Simulation summary

transition-state theory on ωB97M-V//r²SCAN+rVV10 predicts that pentakis(dimethylamido)tantalum adsorbed on a full inhibitor layer of (dimethylamino)trimethylsilane (bound by SiMe3(NMe2) + H* → SiC3H9* + C2H7N; 2.8 per nm²) on non-crystalline SiO2 with 4.1 surface OH groups per square nanometer (10 Pa gas pressure, 1.45 nm² cell) (remark: not checked against measurements; one patch of a glass that a learned potential made; the slab has a lower form; with estimated vibrations) has a lg θeq for molecular adsorption at 250 °C, with no reactions considered of -9.3.
r²SCAN+rVV10 predicts that wurtzite AlN with Si on 18.8% of the cation sites and compensating vacancies on 6.25% of the cation sites (stress-free, one quasi-random Al36Si9N48 cell) has an ε11^S (static, ⊥ c) of 7.95 and a static dielectric constant along c at fixed strain of 9.74.